DFT results

Ba2Ag2Se3 in P-1, neutral Se vacancy (V_Se) (3-fold site), 28-atom cell, from the pure elements by GGA-PBEsol -> formation energy 2.9 eV
In2Al5As5Sb2 in Cm, neutral In-on-Al antisite defect (In_Al) (site 2 of 5), 42-atom cell, from the pure elements by r2SCAN+D4 (remark: doubtful: it includes the strain energy of another functional's geometry) -> formation energy 0.4 eV
WTiIr2O8 in Cmm2, neutral Ir vacancy (V_Ir) (site 2 of 2), 24-atom cell, from the pure elements by r²SCAN -> formation energy 0.8 eV
T2-Ta5B2Si, neutral B-on-Si antisite defect (B_Si), 32-atom cell, from the pure elements by SevenNet-0 (machine-learned potential) -> formation energy 1.0 eV
LaAu2AgAl2 in P-3m1, neutral Ag vacancy (V_Ag), 24-atom cell, from the pure elements by GGA-PBEsol (remark: doubtful: it relaxed to a cell whose proportions differ from the given one's by over 8%) -> formation energy 1.0 eV
In7GaSe6S2 in P1, neutral In vacancy (V_In) (site 5 of 7), 32-atom cell, from the pure elements by PET-OMat-S+D3(BJ) (machine-learned potential) -> formation energy 2.0 eV
MoGeO4 in I41md, neutral Ge vacancy, 24-atom cell, from the pure elements by r²SCAN -> formation energy 2.6 eV
LaZnF5 in C2/c, neutral Zn vacancy (V_Zn), 28-atom cell, from the pure elements by HSE -> formation energy 10.6 eV
Cd7HgS8 in P3m1, neutral Hg-on-Cd antisite defect (Hg_Cd) (site 7 of 7), 48-atom cell, from the pure elements by r2SCAN+rVV10 -> formation energy 1.2 eV
Y6Ga2Al in P-62m, neutral Y vacancy (V_Y) (11-fold site), 27-atom cell, from the pure elements by HSE (remark: doubtful: it includes the strain energy of another functional's geometry) -> formation energy 1.9 eV
Zr2Nb2WC5 in Cm, neutral W-on-Nb antisite (site 2 of 2), 30-atom cell, from the pure elements by rSCAN (remark: doubtful: it includes the strain energy of another functional's geometry) -> formation energy 1.3 eV
InGa5AlSb7 in Cm, neutral native Al interstitial (Al_i), 42-atom cell, from the pure elements by r²SCAN (remark: doubtful) -> formation energy 1.9 eV
Ti2Ir6B in P4/mmm, neutral Ir-on-Ti antisite defect (Ir_Ti), 36-atom cell, from the pure elements by GGA-PBEsol -> formation energy 4.8 eV
MnSnIn4S8 in R3m, neutral Sn-on-S antisite defect (Sn_S) (next to 3 In and 1 Sn), 28-atom cell, from the pure elements by r²SCAN (remark: not the ground state; doubtful) -> formation energy 2.4 eV
Ca5VO6 in C2/m, neutral Ca vacancy (site 2 of 3), 36-atom cell, from the pure elements by r²SCAN (remark: not the ground state) -> formation energy 2.8 eV
TaW4N5 in P-6m2, neutral N vacancy (site 3 of 3), 40-atom cell, from the pure elements by vdW-DF-cx (remark: doubtful: it includes the strain energy of another functional's geometry) -> formation energy 0.6 eV
AlB2As3 in P3m1, neutral Al vacancy (V_Al), 54-atom cell, from the pure elements by SevenNet-0 (machine-learned potential) -> formation energy -0.1 eV
Ga2Se3 (gallium(III) selenide) in I4_1md, neutral Se-on-Ga antisite defect (Se_Ga), 40-atom cell, Ga-rich by DFT-LDA (remark: doubtful: it includes the strain energy of another functional's geometry) -> formation energy 3.7 eV
Co2Pt in Pnma, neutral Co vacancy (site 2 of 2), 24-atom cell, Co-rich by SOGGA11 (remark: doubtful: it includes the strain energy of another functional's geometry) -> formation energy 1.5 eV
TaNb3Co8 in P3m1, neutral Co vacancy (V_Co) (site 2 of 4), 36-atom cell, from the pure elements by PET-OMat-S (machine-learned potential) -> formation energy 1.9 eV
Pd3In in P63/mmc, neutral In-on-Pd antisite, 24-atom cell, Pd-rich by HSE (remark: doubtful: it includes the strain energy of another functional's geometry) -> formation energy 1.5 eV
AgSn2InTe4 in P2/m, neutral Sn-on-Te antisite defect (Sn_Te) (next to 1 Ag, 2 In and 3 Sn), 32-atom cell, from the pure elements by r2SCAN+SOC (remark: doubtful: it includes the strain energy of another functional's geometry) -> formation energy 1.0 eV
Ca2Ag3Ga4Al in P-4m2, neutral Ag vacancy (8-fold site), 30-atom cell, from the pure elements by HSE (remark: doubtful: it includes the strain energy of another functional's geometry) -> formation energy 1.1 eV
Y6Ge2SbSe3 in P-1, neutral Sb-on-Se antisite defect (Sb_Se) (site 1 of 2), 36-atom cell, from the pure elements by DFT-LDA (remark: doubtful: it includes the strain energy of another functional's geometry) -> formation energy 1.4 eV
Sr2Zn3InAl4 in P-4m2, neutral In-on-Al antisite defect (In_Al) (site 2 of 3), 30-atom cell, from the pure elements by GGA-PBEsol -> formation energy 0.0 eV
Al2O3 (alumina) in Pm, neutral O vacancy (V_O) (site 3 of 9), 30-atom cell, Al-rich by r²SCAN -> formation energy 1.5 eV
In7As6Sb in P1, neutral As vacancy (V_As) (site 3 of 6), 28-atom cell, from the pure elements by HSE (remark: doubtful: it includes the strain energy of another functional's geometry) -> formation energy 2.8 eV
RbNa2AcI6 in R3, neutral Na vacancy (V_Na) (site 2 of 2), 30-atom cell, from the pure elements by r2SCAN+rVV10 (remark: doubtful: it includes the strain energy of another functional's geometry) -> formation energy 4.1 eV
Au4In4Sn3Sb in P1, neutral In vacancy (V_In) (next to 4 Au, 3 In and 3 Sn), 36-atom cell, from the pure elements by SevenNet-0 (machine-learned potential) -> formation energy 0.4 eV
MgHg6Te7 in Cm, neutral native Hg interstitial (Hg_i), 42-atom cell, from the pure elements by MS2 (remark: doubtful: it includes the strain energy of another functional's geometry) -> formation energy 1.1 eV
CaSn2Bi2 in Cmcm, neutral Bi vacancy (V_Bi) (next to 4 Bi, 4 Ca and 4 Sn), 30-atom cell, from the pure elements by GGA-PBEsol -> formation energy 0.9 eV
SrSe2 in C2/c, neutral native Sr interstitial (Sr_i), 24-atom cell, Se-rich by GGA-PBEsol -> formation energy 3.0 eV